Simulation summary

formula  symmetry  system  method  remark  result
silicon monoarsenide (SiAs)  -  V_{Si}^× center (site 2 of 3) in a sheet, 36-site supercell, μ_As at the As-rich limit  DFT-PBEsol  -  defect formation enthalpy ΔHf 1.9 eV
RbTeF6  -  slab model of the (11-20) surface, thickness t ≈ 8 Å (ordered-cell indices), Br substitution at the outermost F sites  DFT (LDA)  -  DOS within ~0.2 eV of EF 0.175 states/eV per atom
Sr2CaZn3Sn4  C222  Ba substituting for Sr, 1 in 6  DFT-r2SCAN  -  a-axis length 6.693 Å; unit-cell parameter b 6.700 Å; cell length c 12.02 Å; average nearest-neighbor distance at the 16-coordinate dopant site 3.728 Å; per-atom volume change ΔV/V0 0.843 %
CaMg3Zn  P2_1/m, No. 11  (010) facet, thickness t = 6.4 Å  DFT-r2SCAN  doubtful  DOS within ~0.2 eV of EF 0.513 states/eV per atom
Fr2PdH6  Fm-3m, No. 225  V_{H}^× center, calculated in a cell of 36 atoms  HISS  -  computed largest energy gap near the Fermi level 2.179 eV; computed occupied-unoccupied gap 2.179 eV; M_tot per cell 1 μB
ZrCu6Ga6  C2/m, No. 12  V_{Cu}^× center (site 1 of 2), calculated in a cell of 26 atoms  DFT-r2SCAN  -  DOS within ~0.4 eV of EF 0.274 states/eV per atom
URhSn  P-62m, No. 189  -  DFT-r2SCAN  -  total magnetic moment per atom 0.8 μB/atom
HfPdAgAl  F-43m, No. 216  (110) facet, thickness t = 11.4 Å  MS-PBEl  -  DOS within ~0.2 eV of EF 0.545 states/eV per atom